Calculated properties

Crystal  System  Theory  Remark  Harmonic-oscillator adsorption free energy at 10 Pa, 200 °C [eV]  Harmonic-oscillator adsorption free energy at 10 Pa, 300 °C [eV]  Harmonic-oscillator adsorption free energy at 10 Pa, 400 °C [eV]
Al(Me-amd)I2 adsorbed on Al/Cu-terminated θ-CuAl2(101)  Me-amd: N,N'-dimethylacetamidinate  rev-vdW-DF2  this method missed its lab check on binding energies  -0.15  0.17  0.48
atomic F adsorbed on Al-terminated D023-ZrAl3(110)  -  RPBE//rev-vdW-DF2  the same calculation in rev-vdW-DF2 missed its lab check on binding energies  -4.27  -4.06  -3.85
C2H4* on Al/Cu-terminated η2-CuAl(001), Miller indices in the b < c < a setting  -  r²SCAN+rVV10//rev-vdW-DF2  the same calculation in rev-vdW-DF2 missed its lab check on binding energies  -0.15  0.10  0.35
adsorbed O2 on Al-terminated Ni2Al3(10-11)  -  r²SCAN+rVV10//rev-vdW-DF2  the same calculation in rev-vdW-DF2 missed its lab check on binding energies; some starts fell apart, so it may be short-lived  -2.68  -2.43  -2.18
AlH2(acac) adsorbed on Al-terminated NiAl(100)  acac: acetylacetonate  rev-vdW-DF2  this method missed its lab check on binding energies; a bond is so stretched that an adsorbate may be little more than its pieces  -2.15  -1.82  -1.50
RuCl3 adsorbed on the Al/Ru termination of RuAl(110)  -  r²SCAN+rVV10//rev-vdW-DF2  the same calculation in rev-vdW-DF2 missed its lab check on binding energies; some starts fell apart, so it may be short-lived; the slab's lower magnetic state isn't used  -3.46  -3.17  -2.87
CpH adsorbed on Rh(100)  -  optB88-vdW//rev-vdW-DF2  the same calculation in rev-vdW-DF2 missed its lab check on binding energies  -1.21  -0.93  -0.65
adsorbed cyclo-CH2CH2CH2CH2CH2CH2 on the (100) surface of iridium  -  rev-vdW-DF2  this method missed its lab check on binding energies  0.32  0.55  0.78